OFR2 predicts that hexagonal Hf₃ZrN₄ (space group P6₃/mmc) (remark: doubtful: it includes the strain energy of another functional's geometry) has an energy of formation of -2.00 eV/atom.